| crystal | space group | system | theory | remark | electron affinity χ [eV] |
|---|---|---|---|---|---|
| CaPdF$_4$(112) surface | I4/mcm, tetragonal | F-terminated, with 2 F beneath, from the bulk band edges | r²SCAN | - | 4.68 |
| HoHSe(11-22) surface | P-6m2, hexagonal | HoHSe-terminated, with HoHSe beneath, from the bulk band edges | r²SCAN | 4f levels left out | 2.29 |